At the r²SCAN+D3(BJ) level, BaP2O4H4 (Ccce) (uniaxial strain ∥ [001]: +1%, transverse dimensions constant) shows a directionally averaged hole effective mass (harmonic mean) of 1.527 m₀.
According to DFT (r2SCAN), SrIrPb (P4/nmm) (at 4 GPa) has an average DOS within approximately ±0.2 eV of the Fermi level of 0.517 states/eV per atom.
According to HSE06+D3, C14H12Cl6Si2 (P-1) (at 0.5 GPa) has a theoretical minimum vertical band gap of 5.206 eV.
At the B3PW91 level, Ag2CdSTe (P3m1) shows a theoretical minimum vertical band gap of 0.922 eV.
According to hybrid DFT (HSE06), dreyerite (BiVO4) (+1.6% (100) biaxial strain) has a theoretical energy gap of 3.94 eV.
According to BLYP, Ge5Si5C2 (Cm) (uniaxial strain ε = +0.8% along [010]) has an average DOS within approximately ±0.4 eV of the Fermi level of 0.110 states/eV per atom.
At the SevenNet-0 (machine-learned potential) level, Mo15Co (Pm-3m) (+0.75% uniaxial strain along [111]) shows a mean atomic volume of 15.6 Å³/atom.
At the DFT-PBEsol level, MgNb2S4 (Pnnm) shows a directionally averaged hole effective mass (harmonic mean) of 0.544 m₀.